DFT results

| Crystal | Space group | System | Theory | Remark | Result |
|---|---|---|---|---|---|
| Bi4Se7Si | No. 164 | -1.5% biaxial strain in the (0001) plane | rVV10 | - | strain-induced change in total energy 3.350 meV/atom; mean in-plane stress σ_∥ (positive = tensile) -1.280 GPa |
| 9R-BaO3Ru | - | -2% biaxial strain in the (0001) plane | SevenNet-0 (machine-learned potential) | - | strain-induced change in total energy 6.511 meV/atom; mean in-plane stress σ_∥ (positive = tensile) -3.778 GPa |
| Hf2InN | No. 166 | +2% uniaxial strain along [11-20], other dimensions held | PET-OMat-S (machine-learned potential) | - | strain-induced change in total energy 4.862 meV/atom; axial stress under uniaxial loading (tensile positive) 4.508 GPa |
| Al2CoCu6Ru3 | No. 8 | +3% uniaxial strain along [010] | DFT (r2SCAN) | doubtful | strain-induced change in total energy 4.467 meV/atom; axial stress under uniaxial loading (tensile positive) 4.018 GPa |
| inverse Heusler CoGeMn2 | - | +3.6% uniaxial strain along [110], other dimensions held | MACE-MPA-0 (machine-learned potential) | - | strain-induced change in total energy 13.30 meV/atom; axial stress under uniaxial loading (tensile positive) 9.537 GPa |
| BaO8Sr3 | No. 69 | -2% uniaxial strain along [001] | DFT (PBEsol) | - | strain-induced change in total energy 4.074 meV/atom; axial stress under uniaxial loading (tensile positive) -4.123 GPa |
| Cl3Si | No. 148 | +0.75% shear strain between [1-100] and [11-20] | rev-vdW-DF2 | - | strain-induced change in total energy 0.036 meV/atom; shear stress σ_s 0.055 GPa |
| Mo2Ta2W3 | No. 166 | +2% biaxial strain in the (0001) plane, other dimensions held | EAM (force field) | - | strain-induced change in total energy 23.23 meV/atom; mean in-plane stress σ_∥ (positive = tensile) 10.92 GPa |
| AgLa5S8 | No. 82 | +1.6% biaxial strain in the (100) plane, other dimensions held | MACE-MPA-0 (machine-learned potential) | - | strain-induced change in total energy 5.301 meV/atom; mean in-plane stress σ_∥ (positive = tensile) 2.084 GPa |
| Al4AsIn2PSb4 | No. 8 | +3.38% shear strain between [001] and [010] | PET-OMAD-S (machine-learned potential) | - | strain-induced change in total energy 2.483 meV/atom; shear stress σ_s 0.830 GPa |
| CrNi6W | No. 25 | -1% uniaxial strain along [010] | SevenNet-0 (machine-learned potential) | - | strain-induced change in total energy 0.877 meV/atom; axial stress under uniaxial loading (tensile positive) -2.464 GPa |
| FeGaO4 | No. 109 | -1.6% biaxial strain in the (001) plane | CHGNet 0.3.0 (machine-learned potential) | - | strain-induced change in total energy 2.714 meV/atom; mean in-plane stress σ_∥ (positive = tensile) -2.594 GPa |